Simulation summary

N_O in amorphous In-Zn oxide (In:Zn = 1:3), mean over sites, Fermi level at the conduction band minimum, against ½N2 and ½O2 / DFT (r2SCAN) (remark: a learned potential made the glass; not checked against measurements, and a related check on crystals missed) / formation energy in charge state +1 5.07 eV / formation energy in charge state -1 4.18 eV
CH3CC/Ru(10-11) adsorption system / rev-vdW-DF2 (remark: this method missed its lab check) / ΔE_form (ref. CH4(g) and H2(g)) 1.81 eV